Computed values

[PET-OMat-S (machine-learned potential)] NbW2V3C3 in R3: bulk elastic modulus = 247 GPa
[PBE] YInAlN3 in Cm: bulk elastic modulus = 137 GPa
[PET-OMat-S (machine-learned potential)] SiGe7 in P-43m: bulk elastic modulus = 58 GPa
[PBE] AgCuAl2 in Imm2: bulk elastic modulus = 100 GPa
[Stillinger-Weber (force field)] Zn8Se2TeS5 in Pm: bulk elastic modulus = 85 GPa
[MACE-MPA-0 (machine-learned potential)] Cu2InAlO4 in P-3m1: bulk elastic modulus = 130 GPa
[PET-OMat-S (machine-learned potential)] HfMoC in P3m1: bulk elastic modulus = 198 GPa
[PBE] Si3Ge5 in P-43m: bulk elastic modulus = 71 GPa
[MACE-MPA-0 (machine-learned potential)] ZrTi3Pd4Sn4 in P-43m: bulk elastic modulus = 108 GPa
[SevenNet-l3i5 (machine-learned potential)] TiWCN in P3m1: bulk elastic modulus = 379 GPa
[rigid-ion Morse (force field)] CoNiTi2O6 in R3 (remark: not the ground state): bulk elastic modulus = 165 GPa
[Stillinger-Weber (force field)] Cd12Se9TeS2 in Cm: bulk elastic modulus = 54 GPa